Computed values

According to r2SCAN, the ScInO3(11-20) surface in R3c (film thickness 8.1 Å) has a valence band maximum below the vacuum level of 6.80 eV.
According to PBE, a (11-20)-oriented slab of ordered Ga0.5Al0.5P (slab thickness ca. 8 Å, Miller indices {110} in the underlying cubic lattice, N substitution at the outermost P positions) has a valence band maximum below the vacuum level of 4.90 eV.
At the PBE+D3(BJ) level, a free-standing 2D crystal of ordered W0.5Mo0.5Te2 in Cm (1L) shows a valence band maximum below the vacuum level of 4.75 eV.
At the PBE level, the rhombohedral Bi(0001) surface (film thickness 3.8 Å) shows a valence band maximum below the vacuum level of 4.69 eV.